DFT (PBEsol) predicts that the (110) surface of ScAgZn$_2$ in Fm$\bar{3}$m (13.5 Å film) has an electronic DOS in a window of about ±0.2 eV centered on the Fermi energy of 0.413 states/eV per atom.
DFT (PBEsol) predicts that the (110) surface of YAgCu in I4mm (10.0 Å film) has an electronic DOS in a window of about ±0.2 eV centered on the Fermi energy of 0.511 states/eV per atom.
DFT-LDA predicts that the (111) surface of Sc$_6$Al$_2$O in Fm$\bar{3}$m (20.2 Å film) has an electronic DOS in a window of about ±0.2 eV centered on the Fermi energy of 1.104 states/eV per atom.
hybrid DFT (HSE06) gives the (0001) surface of Ta$_3$W in R$\bar{3}$m (5.6 Å film) an electronic DOS in a window of about ±0.2 eV centered on the Fermi energy of 0.774 states/eV per atom.
HISS predicts that the (10$\bar{1}$1) surface of Ir$_2$Rh in P$\bar{3}$m1 (11.0 Å film) has an electronic DOS in a window of about ±0.2 eV centered on the Fermi energy of 0.816 states/eV per atom.
hybrid DFT (HSE06) predicts that NdCoSb$_2$ in P4/nmm has an electronic DOS in a window of about ±0.2 eV centered on the Fermi energy of 1.027 states/eV per atom, a spin polarization near E$_F$ of 78.63 % and a maximum local spin moment of 3.374 μ_B.
DFT (PBEsol) predicts that the (10-10) surface of WB4 in P63/mmc (5.1 Å film) has an electronic DOS in a window of about ±0.2 eV centered on the Fermi energy of 0.301 states/eV per atom.
hybrid DFT (HSE06) predicts that the (101) surface of W$_3$B$_2$ in P4/mbm (5.6 Å film) has an electronic DOS in a window of about ±0.2 eV centered on the Fermi energy of 0.373 states/eV per atom.
vdW-DF-cx gives a (100) thin film of Pt$_5$Ag$_6$ (about 9 Å thick ({211} on the underlying cubic axes), with Ni for the outermost Pt) an electronic DOS in a window of about ±0.2 eV centered on the Fermi energy of 1.038 states/eV per atom, a spin polarization near E$_F$ of -52.09 % and a maximum local spin moment of 0.596 μ_B.
DFT (PBEsol) gives the (100) surface of Mn$_2$CoNi in I$\bar{4}$m2 (5.2 Å film) (remark: doubtful) an electronic DOS in a window of about ±0.2 eV centered on the Fermi energy of 0.973 states/eV per atom, a spin polarization near E$_F$ of 8.70 % and a maximum local spin moment of 3.316 μ_B.
HISS gives Zr$_5$In in Cmmm an electronic DOS in a window of about ±0.2 eV centered on the Fermi energy of 0.914 states/eV per atom.
DFT (PBEsol) gives CaAu$_2$Si$_2$ in I4/mmm an electronic DOS in a window of about ±0.2 eV centered on the Fermi energy of 0.276 states/eV per atom.